Computed values

- HfGeO<sub>4</sub> (I-4m2): MACE-MPA-0 (machine-learned potential) G<sub>Hill</sub> 62.73 GPa, VRH-averaged elastic modulus E 167.3 GPa, elastic constant C<sub>11</sub> 279.1 GPa, elastic constant C<sub>12</sub> 93.26 GPa, elastic constant C<sub>13</sub> 128.4 GPa, elastic constant C<sub>33</sub> 254.1 GPa
- ordered NbS<sub>0.75</sub>Te<sub>1.25</sub> (Pm): vdW-DF-cx enthalpy of formation -0.71 eV per atom
- TaVSi<sub>2</sub> (R-3m): revPBE DOS at E<sub>F</sub> 0.758 states/eV per atom, Fermi-surface average of v<sub>F</sub> 4.322 10⁵ m/s
- SiNi3 (Pm-3m): r²SCAN cell volume per atom 10.4 A^3/atom
- AlTaO<sub>4</sub> (P2<sub>1</sub>): LDA (remark: doubtful) hole conductivity effective mass (directional harmonic mean) 2.268 m0
- AlB5P6 (Amm2), at 1.5 GPa: rev-vdW-DF2 cell volume per atom 16.2 A^3/atom
- MgPbSSe (R3m): PBEsol enthalpy of formation -0.91 eV per atom
- ordered W<sub>0.5</sub>Mo<sub>0.5</sub>Ge<sub>0.5</sub>Si<sub>1.5</sub> (Amm2), -0.75% [010] uniaxial strain: r²SCAN (remark: doubtful) mean density of states in a window of roughly ±0.2 eV centred on E<sub>F</sub> 0.084 states/eV per atom
- InN (P6<sub>3</sub>/mmc): PBE bulk modulus B<sub>0</sub> 148 GPa; vs experiment: InN (wurtzite, P63mc): bulk modulus = 144 GPa (X-ray diffraction)
- ordered In<sub>0.5</sub>Ga<sub>0.5</sub>P<sub>0.5</sub>As<sub>0.5</sub> (R3m): PET-OMat-S (machine-learned potential) cell volume per atom 25.1 A^3/atom
- NbW<sub>2</sub>S<sub>5</sub>Se, sheet: rev-vdW-DF2 mean density of states in a window of roughly ±0.2 eV centred on E<sub>F</sub> 0.344 states/eV per atom
- CuH<sub>2</sub>AsO<sub>4</sub> (Pna2<sub>1</sub>), -1% [010] uniaxial strain: PET-OMAD-S (machine-learned potential) cell volume per atom 12.1 A^3/atom